Computed values

m-HfO2, Hf-site Ca next to O-site S | DFT-r2SCAN | Eb for Ca_Hf^2- + S_O^4+ -> (Ca_Hf-S_O)^2+ (isolated defects minus complex) 2.64 eV | Eb for Ca_Hf^2- + S_O^2+ -> (Ca_Hf-S_O)^0 (isolated defects minus complex) 1.67 eV | Eb for Ca_Hf^2- + S_O^0 -> (Ca_Hf-S_O)^2- (isolated defects minus complex) 0.35 eV